DFT results

The random-alloy phase of Hf0.375Zr0.625SiO4 (space group I4_1/amd, tetragonal) was studied in r2SCAN, where its average hafnium–oxygen nearest-neighbour (NN) separation equals 2.19 Å and its average zirconium–oxygen nearest-neighbour (NN) separation equals 2.20 Å.
The random-alloy phase of Pt0.619Ir0.381S2 (space group P-3m1, trigonal) was studied in r2SCAN+rVV10, where its average platinum–sulfur nearest-neighbour (NN) separation equals 2.39 Å and its average iridium–sulfur nearest-neighbour (NN) separation equals 2.36 Å.
A random alloy of Ba2Ta11Nb4O32 (space group R-3) was studied in r2SCAN, where its average tantalum–oxygen nearest-neighbour (NN) separation equals 2.04 Å and its average niobium–oxygen nearest-neighbour (NN) separation equals 2.05 Å.
The random-alloy phase of Ag0.633Cu0.367GaO2 (space group R-3m, rhombohedral) was studied in r2SCAN, where its average silver–oxygen nearest-neighbour (NN) separation equals 2.07 Å and its average copper–oxygen nearest-neighbour (NN) separation equals 1.90 Å.
Within r2SCAN+U, the random-alloy phase of Ni0.333Cu0.667Nb2O6 (space group Pbcn, orthorhombic) is found to have an average nickel–oxygen nearest-neighbour (NN) separation of 2.07 Å and an average copper–oxygen nearest-neighbour (NN) separation of 2.08 Å.
Within r2SCAN, the random-alloy phase of Mn0.5Co0.5B (space group Pnma, orthorhombic) is found to have an average manganese–boron nearest-neighbour (NN) separation of 2.16 Å and an average cobalt–boron nearest-neighbour (NN) separation of 2.13 Å.
The random-alloy phase of Pb0.257Sn0.743Te (space group Fm-3m, cubic) was studied in r2SCAN+rVV10, where its average lead–tellurium nearest-neighbour (NN) separation equals 3.23 Å and its average tin–tellurium nearest-neighbour (NN) separation equals 3.18 Å.
Within r2SCAN, the random-alloy phase of Pt0.75Rh0.25 (space group Fm-3m, cubic) is found to have an average Pt–Pt nearest-neighbor distance of 2.77 Å, an average platinum–rhodium nearest-neighbour (NN) separation of 2.75 Å and an average Rh–Rh nearest-neighbor distance of 2.73 Å.
Within r2SCAN, the random-alloy phase of ScPt0.238Ni0.762Sn (space group P-62m, hexagonal) is found to have an average scandium–platinum nearest-neighbour (NN) separation of 2.87 Å, an average scandium–nickel nearest-neighbour (NN) separation of 2.86 Å, an average platinum–tin nearest-neighbour (NN) separation of 2.73 Å and an average nickel–tin nearest-neighbour (NN) separation of 2.65 Å.
A random alloy of Ni0.25Mn0.75O (space group Fm-3m) was studied in r2SCAN+U, where its average nickel–oxygen nearest-neighbour (NN) separation equals 2.14 Å and its average manganese–oxygen nearest-neighbour (NN) separation equals 2.20 Å.
Within r2SCAN+rVV10, a random alloy of PbSe0.257Po0.743 (space group Fm-3m) is found to have an average lead–selenium nearest-neighbour (NN) separation of 3.15 Å and an average lead–polonium nearest-neighbour (NN) separation of 3.30 Å.
Within r2SCAN, a random alloy of Ga0.875Fe0.125As (space group F-43m) (remark: HSE06's gap comes out narrower than the semilocal one, so one of them is wrong) is found to have an average gallium–arsenic nearest-neighbour (NN) separation of 2.46 Å and an average iron–arsenic nearest-neighbour (NN) separation of 2.43 Å.